Simulation summary

At the DFT (r2SCAN) level, Ni2FeP (space group I-4, tetragonal) shows an E_f of -0.4 eV per atom.